Within r2SCAN, NbLiO3 (R3c) (LiNbO3-type, (01-12)[0-111] shear, other stress components relaxed) is found to have a distance between the Nb-O neighbours that the load stretches most (at 21% shear strain) of 2.909 Å.